* tetragonal IrLaMgSn2 (space group P4/nmm): DFT-r2SCAN density 8.08 g/cm³, energy above competing phases 2 meV/atom, cohesive energy 4.54 eV/atom, states at Fermi level 0.38 per eV per atom
* monoclinic CsPdTe (space group P21/c): r²SCAN+rVV10 density 5.93 g/cm³, energy above competing phases 35 meV/atom, cohesive energy 3.36 eV/atom
* hexagonal AsLiS2Tm2 (space group P63/mmc): DFT-r2SCAN density 6.32 g/cm³, energy above competing phases 49 meV/atom
* La3SbS3 (space group P213): r²SCAN+rVV10 density 5.74 g/cm³, energy above competing phases 59 meV/atom, cohesive energy 5.72 eV/atom
* trigonal I6PbTh (space group P-31c): r²SCAN+rVV10 density 5.62 g/cm³, energy above competing phases 39 meV/atom, cohesive energy 3.38 eV/atom
* rhombohedral GeHfN2 (space group R3m): r²SCAN+rVV10 density 8.24 g/cm³, energy above competing phases 440 meV/atom, cohesive energy 5.85 eV/atom
* NaMgAs (space group P4/nmm): r²SCAN+rVV10 density 2.99 g/cm³, energy above competing phases -96 meV/atom, cohesive energy 2.79 eV/atom
* rhombohedral AuISr (space group R-3m): vdW-DF-cx density 6.53 g/cm³, energy above competing phases 67 meV/atom, states at Fermi level 0.22 per eV per atom
* Ta2N3 (space group P-4m2): DFT (LDA) density 13.54 g/cm³, states at Fermi level 0.20 per eV per atom
* cubic MgRh2Sn (space group Fm-3m): DFT-r2SCAN density 9.34 g/cm³, cohesive energy 4.63 eV/atom, states at Fermi level 0.403 per eV per atom
* orthorhombic Cu3NiZn (space group Cmmm): DFT-r2SCAN density 9.08 g/cm³, energy above competing phases 18 meV/atom, cohesive energy 3.64 eV/atom, states at Fermi level 0.34 per eV per atom
* cubic CdPdTe (space group F-43m): DFT-PBE density 8.22 g/cm³, cohesive energy 2.63 eV/atom, states at Fermi level 0.29 per eV per atom
* hexagonal AuScSi (space group P-6m2): DFT-PBE density 8.34 g/cm³, energy above competing phases -65 meV/atom, cohesive energy 4.67 eV/atom, states at Fermi level 0.21 per eV per atom
* tetragonal BaCu5S4 (space group I-4m2): DFT-r2SCAN density 5.60 g/cm³, energy above competing phases 34 meV/atom, cohesive energy 4.00 eV/atom, states at Fermi level 0.36 per eV per atom
* trigonal Al2H2Sr (space group P-3m1): r²SCAN+rVV10 density 2.86 g/cm³, energy above competing phases 29 meV/atom, cohesive energy 3.20 eV/atom, states at Fermi level 0.05 per eV per atom
* Pd6Ga2P (space group P-62m): BEEF-vdW density 9.78 g/cm³, states at Fermi level 0.36 per eV per atom
* Lu5Pt2In (space group I4/mcm): DFT-r2SCAN density 11.90 g/cm³, energy above competing phases 22 meV/atom, cohesive energy 5.33 eV/atom, states at Fermi level 0.97 per eV per atom
* trigonal BaGeO6Te (space group P312): r²SCAN+rVV10 density 5.51 g/cm³, energy above competing phases -51 meV/atom, cohesive energy 4.90 eV/atom
* rhombohedral NaO2Y (space group R-3m): DFT-r2SCAN density 4.34 g/cm³, energy above competing phases 10 meV/atom, cohesive energy 5.76 eV/atom
* La2ZrS5 (space group Pnma): DFT-r2SCAN density 4.95 g/cm³, energy above competing phases -52 meV/atom, cohesive energy 5.84 eV/atom [lab value: density 5.05 g/cm³]
* orthorhombic GaH2Rb (space group Pnma): DFT-r2SCAN density 3.27 g/cm³, energy above competing phases 10 meV/atom, cohesive energy 2.36 eV/atom
* Li3LaBi2 (space group P-3m1): r²SCAN+rVV10 density 6.60 g/cm³, energy above competing phases -32 meV/atom, cohesive energy 3.25 eV/atom
* tetragonal Br2FRb (space group P4/nmm): DFT-r2SCAN density 3.63 g/cm³, energy above competing phases 21 meV/atom
* orthorhombic Br3RbSn (space group Cmc21): r²SCAN+rVV10 density 4.29 g/cm³, energy above competing phases 22 meV/atom, cohesive energy 3.06 eV/atom
* LaIr2Ge2 (space group P4/nmm): DFT-r2SCAN density 11.87 g/cm³, energy above competing phases -62 meV/atom, cohesive energy 6.06 eV/atom, states at Fermi level 0.52 per eV per atom
* monoclinic CuNbO3 (space group C2/m): DFT-r2SCAN density 4.93 g/cm³, energy above competing phases 32 meV/atom, cohesive energy 5.91 eV/atom
* Lu3Pd (space group Pnma): DFT-r2SCAN density 10.33 g/cm³, energy above competing phases 10 meV/atom, cohesive energy 4.76 eV/atom, states at Fermi level 0.96 per eV per atom
* cubic OsSc2Tl (space group Fm-3m): r²SCAN+rVV10 density 10.64 g/cm³, energy above competing phases 86 meV/atom, cohesive energy 5.16 eV/atom, states at Fermi level 0.51 per eV per atom
* tetragonal Pd2Th (space group I4/mmm): DFT-r2SCAN density 11.44 g/cm³, cohesive energy 5.53 eV/atom, states at Fermi level 0.272 per eV per atom
* orthorhombic ordered Ba0.25Sr0.75Al2 (space group Pmm2): DFT-r2SCAN density 3.32 g/cm³, energy above competing phases 9 meV/atom, cohesive energy 3.30 eV/atom, states at Fermi level 0.14 per eV per atom
* orthorhombic Br2ClRbSn (space group Pnma): r²SCAN+rVV10 density 4.11 g/cm³, energy above competing phases 2 meV/atom, cohesive energy 3.16 eV/atom
* CuBSeS (space group Pna21): DFT-r2SCAN density 4.99 g/cm³, energy above competing phases 42 meV/atom, cohesive energy 4.19 eV/atom